r2SCAN predicts that BaCaSn3 (space group P4_2/mmc) has an ε″ (interband, 3 eV) of 12 and an ε″ (interband, 5 eV) of 4.7.
r2SCAN gives NbCo6Al5 (space group Cmmm) an incompressibility of 179 GPa.
r2SCAN gives BaCa10Mg2 (space group Fmmm) an average Bader volume of Ba of 41.8 Å³, an average Bader volume of Ca of 33.7 Å³ and an average Bader volume of Mg of 66.2 Å³.
r2SCAN+rVV10 gives C18H20CuN2O10S2 (space group P-1) a convex hull distance ΔE_hull of 219 meV/atom, an atomization energy per atom of 4.83 eV per atom and a mass density of 1.81 g/cm^3.